Simulation summary

According to r2SCAN, lanthanum iridium gallium phosphide (LaIr2GaP) (space group P4/nmm) has an ε′(633 nm) of 6.6 and an imaginary permittivity ε″ at 633 nm of 16.
At the r2SCAN level, hafnium zirconium titanium nitride (Hf2ZrTiN) (space group P4/mmm) shows an ε′(633 nm) of 1.6 and an imaginary permittivity ε″ at 633 nm of 21.
At the r2SCAN level, TiFe3 intermetallic (space group Cmcm) shows an ε′(633 nm) of 3.8 and an imaginary permittivity ε″ at 633 nm of 24.
At the r2SCAN level, dysprosium palladium germanide (DyPd2Ge2) (space group I4/mmm) shows an ε′(633 nm) of -4.4 and an imaginary permittivity ε″ at 633 nm of 10.
At the r2SCAN level, MgMnCu4In2 intermetallic (space group P4/mmm) shows an ε′(633 nm) of -2.4 and an imaginary permittivity ε″ at 633 nm of 18.
At the r2SCAN level, Ru3PtGa4 intermetallic (space group Pmmm) shows an ε′(633 nm) of 6.2 and an imaginary permittivity ε″ at 633 nm of 13.
At the r2SCAN level, La8ZnAl2 intermetallic (space group Immm) shows an ε′(633 nm) of -13 and an imaginary permittivity ε″ at 633 nm of 24.
At the r2SCAN level, cerium cobalt boride (CeCo3B2) (space group P6/mmm) shows an ε′(633 nm) of 5.6 and an imaginary permittivity ε″ at 633 nm of 28.
At the r2SCAN level, Y2Pt8Sb (space group Amm2) shows an ε′(633 nm) of -5.1 and an imaginary permittivity ε″ at 633 nm of 21.
According to r2SCAN, lanthanum rhodium arsenide (LaRhAs) (space group P-6m2) has an ε′(633 nm) of -1.7 and an imaginary permittivity ε″ at 633 nm of 19.
At the r2SCAN level, sodium barium silicide (NaBa3Si23) (space group Pm-3n) shows an ε′(633 nm) of 6.4 and an imaginary permittivity ε″ at 633 nm of 5.7.
At the r2SCAN level, Ca2LaZn4 intermetallic (space group Immm) shows an ε′(633 nm) of -14 and an imaginary permittivity ε″ at 633 nm of 11.
At the r2SCAN level, yttrium aluminum silicide (Y3AlSi3) (space group Cmcm) shows an ε′(633 nm) of 3.9 and an imaginary permittivity ε″ at 633 nm of 19.
At the r2SCAN level, ZrNiRuZn intermetallic (space group Pmmm) shows an ε′(633 nm) of 9.0 and an imaginary permittivity ε″ at 633 nm of 37.
At the r2SCAN level, MgZn2-type TbOs2 shows an ε′(633 nm) of -2.9 and an imaginary permittivity ε″ at 633 nm of 37.
According to r2SCAN, tantalum tin boride (Ta5SnB2) (space group I4/mcm) has an ε′(633 nm) of 1.8 and an imaginary permittivity ε″ at 633 nm of 23.
According to r2SCAN, Zr10RhSnSb4 (space group I422) has an ε′(633 nm) of -2.1 and an imaginary permittivity ε″ at 633 nm of 15.
According to r2SCAN, Nb8W2Mo intermetallic (space group C2/m) has an ε′(633 nm) of -4.1 and an imaginary permittivity ε″ at 633 nm of 25.
At the r2SCAN level, Fe5Sn intermetallic (space group Cmmm) shows an ε′(633 nm) of -4.5 and an imaginary permittivity ε″ at 633 nm of 18.
According to r2SCAN+U, calcium iron oxide (Ca2FeO4) (space group I4/mmm) has an ε′(633 nm) of 4.4 and an imaginary permittivity ε″ at 633 nm of 0.96.
According to r2SCAN, lanthanum palladium germanide (La3Pd3Ge) (space group Imm2) has an ε′(633 nm) of -5.2 and an imaginary permittivity ε″ at 633 nm of 16.
According to r2SCAN, V2WMo (space group F-43m) has an ε′(633 nm) of -0.07 and an imaginary permittivity ε″ at 633 nm of 28.
At the r2SCAN level, SrRh2InSn (space group P4/nmm) shows an ε′(633 nm) of -7.6 and an imaginary permittivity ε″ at 633 nm of 14.
At the r2SCAN level, FeNi intermetallic (space group C2/m) shows an ε′(633 nm) of -7.9 and an imaginary permittivity ε″ at 633 nm of 23.
According to r2SCAN, YCuPb (space group P63mc) has an ε′(633 nm) of 9.4 and an imaginary permittivity ε″ at 633 nm of 37.
At the r2SCAN level, thallium cadmium oxide (TlCd3O4) (space group Pmn21) shows an ε′(633 nm) of 2.4 and an imaginary permittivity ε″ at 633 nm of 2.6.
According to r2SCAN, VNi9Zn2 (space group P4/mmm) has an ε′(633 nm) of -17 and an imaginary permittivity ε″ at 633 nm of 31.
At the r2SCAN level, Ta2Nb10InSn3 intermetallic (space group Pmmm) shows an ε′(633 nm) of 0.53 and an imaginary permittivity ε″ at 633 nm of 26.
According to r2SCAN+rVV10, titanium selenide (TiSe2) (space group R-3m) has an ε′(633 nm) of -1.5 and an imaginary permittivity ε″ at 633 nm of 7.5.
At the r2SCAN+rVV10 level, Ag4Te2SeS5 (space group Amm2) shows an ε′(633 nm) of 6.7 and an imaginary permittivity ε″ at 633 nm of 9.8.
According to r2SCAN, Ca2RhAg intermetallic (space group Fm-3m) has an ε′(633 nm) of -9.0 and an imaginary permittivity ε″ at 633 nm of 14.
According to r2SCAN, CuZnGa (space group Pnma) has an ε′(633 nm) of -14 and an imaginary permittivity ε″ at 633 nm of 19.